{"formula": "ordered Sn0.25Si0.25Ge0.5", "sg": "P3m1", "case": "under an applied pressure of 1.5 GPa", "xc": "HSE06", "density of states within about 0.2 eV of the Fermi level [states/eV per atom]": 0.013}
{"formula": "BaBiAs", "sg": "P21/m", "xc": "HISS", "remark": "doubtful", "density of states within about 0.2 eV of the Fermi level [states/eV per atom]": 0.267}
{"formula": "ScRh2Si2", "sg": "I4/mmm", "xc": "SCAN", "density of states within about 0.2 eV of the Fermi level [states/eV per atom]": 0.386}
{"formula": "Ga2AlPSb2", "sg": "P3m1", "case": "+1.5% [1-100] uniaxial strain, lateral dimensions fixed", "xc": "r2SCAN", "density of states within about 0.2 eV of the Fermi level [states/eV per atom]": 0.028, "energy relative to the unstrained cell [meV/atom]": 2.004, "uniaxial stress, positive in tension [GPa]": 1.611}